Simulation summary

Within PBEsol, Ge2Sn3Si3 (space group R3m) (at 1.5 GPa) is found to have a volume per atom of 25 Å³/atom. Within PBE, triclinic Zn4SnGeSi2N8 (space group P1) (biaxial ε∥ = -1%, (001) plane) is found to have a volume per atom of 11 Å³/atom. monoclinic ordered Hf0.6Zr0.4N (space group C2/m) (-2% uniaxial strain parallel to [100]) was studied in PET-MAD-S 1.6 (machine-learned potential), where its volume per atom equals 12 Å³/atom. MgZnS2 (space group P-4m2) was studied in PBEsol, where its volume per atom equals 21 Å³/atom.